First-principles data

Pb8Se3S3Te2 (F222, no. 22) by DFT (r2SCAN) (remark: doubtful) => hole mass (harmonic mean over directions) 0.128 m_e
MgHgZn2Se4 (Cm, no. 8) by r²SCAN+D4 => hole mass (harmonic mean over directions) 0.401 m_e
Fr2Ag4Cu2Te3S (Cm, no. 8) by DFT (r2SCAN) => hole mass (harmonic mean over directions) 0.610 m_e, energy of mixing from FrAg2CuTe2 and FrAg2CuS2 in the C2/m structure 4.911 meV/atom
Ca2MgV2O8 (R-3m, no. 166) by HLE17 (remark: doubtful) => hole mass (harmonic mean over directions) 2.207 m_e
MgHgSi2P4 (I-4, no. 82) by hybrid DFT (HSE06) (remark: doubtful) => hole mass (harmonic mean over directions) 0.380 m_e
Mg4SnSe2STe2 (Pm, no. 6) by DFT-PBEsol => hole mass (harmonic mean over directions) 0.568 m_e, median energy of the optical transitions 3.810 eV, energy of mixing from Mg4SnS3Te2 and Mg4SnSe3Te2 in the R3m structure 4.031 meV/atom
Pd2Si5GeP4 (P1) by hybrid DFT (HSE06) => hole mass (harmonic mean over directions) 0.299 m_e, energy of mixing from PdSi3P2 and PdGe3P2 in the P1 structure 12.10 meV/atom
Na2ThAs2 (P-3m1, no. 164) by DFT-PBEsol (remark: doubtful) => hole mass (harmonic mean over directions) 0.934 m_e
CsRbAuP (Ama2, no. 40) by DFT (r2SCAN) => hole mass (harmonic mean over directions) 1.397 m_e, shear modulus (Hill average) 6.63 GPa, Young's modulus (Hill average) 17.93 GPa, Poisson's ratio (Hill average) 0.352, longitudinal speed of sound in a polycrystal 2.290 km/s, transverse speed of sound in a polycrystal 1.095 km/s
In3GaSe2S2 (Cm, no. 8) by r²SCAN+D3(BJ) => hole mass (harmonic mean over directions) 0.428 m_e
CdZn3S3Te (Cm, no. 8) by DFT (r2SCAN) (remark: doubtful) => hole mass (harmonic mean over directions) 0.465 m_e
LiBaBiI5Cl (P1, no. 1) by DFT-PBEsol (remark: doubtful) => hole mass (harmonic mean over directions) 1.074 m_e
Sr2MgSb2 (Cmc21, no. 36) by DFT-PBEsol => hole mass (harmonic mean over directions) 0.326 m_e, shear modulus (Hill average) 19.59 GPa, Young's modulus (Hill average) 49.09 GPa, Poisson's ratio (Hill average) 0.253, longitudinal speed of sound in a polycrystal 3.652 km/s, transverse speed of sound in a polycrystal 2.100 km/s
Ga2Te3Se2 (C2/m, no. 12) by r²SCAN+D4 => hole mass (harmonic mean over directions) 0.538 m_e
Sn3S4Se2 (C2/m), sheet, 2 layers by DFT (LDA) => hole mass (harmonic mean over directions) 0.337 m_e
LaScTa2O8 (P2, no. 3) by MS1 (remark: doubtful) => hole mass (harmonic mean over directions) 4.571 m_e
Rb2MgZn2Se4 (C2/m, no. 12) by DFT-PBEsol (remark: doubtful) => hole mass (harmonic mean over directions) 0.547 m_e
MgZn2CdO4 (Pmmm, no. 47) by DFT (r2SCAN) => hole mass (harmonic mean over directions) 1.752 m_e
Cd3SnAt8 (Pm, no. 6) by r²SCAN+rVV10 => hole mass (harmonic mean over directions) 0.950 m_e, shear modulus (Hill average) 8.25 GPa, Young's modulus (Hill average) 21.42 GPa, energy of mixing from CdAt2 and SnAt2 in the R-3m structure 6.236 meV/atom, Poisson's ratio (Hill average) 0.298
Cs3KSc4Te8 (Imm2, no. 44) by DFT-PBEsol => hole mass (harmonic mean over directions) 0.323 m_e, energy of mixing from CsScTe2 and KScTe2 in the P63/mmc structure 4.482 meV/atom
MgZn3S2TeSe (Pm, no. 6) by hybrid DFT (HSE06) => hole mass (harmonic mean over directions) 0.365 m_e
PtSnS (Pca21) by DFT (r2SCAN) (remark: doubtful) => hole mass (harmonic mean over directions) 0.397 m_e
Cu4P4As3N5 (P1) by DFT-PBEsol (remark: doubtful: the gap is so narrow that the bands may be inverted) => hole mass (harmonic mean over directions) 1.112 m_e
SiSb2Te4 (R-3m, no. 166) by r²SCAN+rVV10 (remark: doubtful: the gap is so narrow that the bands may be inverted) => hole mass (harmonic mean over directions) 0.053 m_e
Bi2SSeI2 (Pm, no. 6) by TASK => hole mass (harmonic mean over directions) 1.568 m_e
B4TeSe3S4 (P1, no. 1) by DFT (r2SCAN) => hole mass (harmonic mean over directions) 0.856 m_e
CaSn2S5 (Pmmn), sheet, 2 layers by N12 => hole mass (harmonic mean over directions) 0.761 m_e
Ca2V2O7 (C2/m) by r²SCAN+D3(BJ)-ATM (remark: doubtful) => hole mass (harmonic mean over directions) 3.618 m_e
ZrS2 (R-3m, no. 166), 2D form, 3-layer by r²SCAN+D3(BJ) => hole mass (harmonic mean over directions) 0.298 m_e
Ba4Cd4P4Br3Cl (R3m) by rev-vdW-DF2 (remark: doubtful) => hole mass (harmonic mean over directions) 0.366 m_e
Li2H8AsPC2O6 (P21, no. 4) by rVV10 (remark: doubtful) => hole mass (harmonic mean over directions) 5.193 m_e
YTeBr (Pmmn, no. 59) by r²SCAN+D3(BJ) (remark: doubtful) => hole mass (harmonic mean over directions) 0.501 m_e